DFT results

Q: What does PBEsol on HSE06 geometries give for Ag on Zn's site next to N on O's site in wurtzite ZnO [P63mc] (charge -1, spin 1/2, about C3v symmetry, nucleus: O with 4 Zn at 1.95 to 2.02 Å, 3.08 Å from the atom with the most spin, mean of 3 alike)?
A: The isotropic ¹⁷O hyperfine coupling a is -11.2 MHz, the axial ¹⁷O hyperfine coupling b (A∥ = a + 2b) is -3.39 MHz, the quadrupole coupling eQVzz/h of ¹⁷O is 0.48 MHz and the net spin on the atom (in its Voronoi cell) is 0.021 electrons.

Task: estimate the r2SCAN+rVV10 result for the reaction O-H* + SiH2(NEt2)2 → O-SiH2(NEt2)* + HNEt2 (first ligand exchange) on hydroxylated m-HfO$_{2}$($\bar{1}$11) (2.3 terminal OH, 2.3 bridging OH and 2.3 H$_{2}$O per nm²) (cell cross-section 1.31 nm² parallel to the surface) (remark: not checked against measurements; other bonds change too).
Answer: reaction energy (from the separated reactants to the separated products) -0.42 eV, reaction energy (from the separated reactants to the adsorbed products, before desorption) -0.84 eV and desorption energy of the gaseous product 0.41 eV